Within hybrid DFT (HSE06), SrGa2O4 in C2 (on the lattice of SrAl2O4) is found to have a calculated smallest direct gap of 4.923 eV.
Within optB88-vdW, hexagonal Zr3CuAl3Ge2 in P-62m (remark: doubtful: the average over energy may be far from the value at the Fermi level itself, and can even change the other way) is found to have an average DOS within approximately ±0.2 eV of the Fermi level of 0.322 states/eV per atom.